Crystal; Space group; Functional; Result
HfZn; Cmcm; r2SCAN meta-GGA; total magnetic moment per atom 0.00 μB/atom
(1 0 0)-oriented orthorhombic Y2W3O12 surface; -; r2SCAN meta-GGA; surface energy per unit area 0.40 J/m^2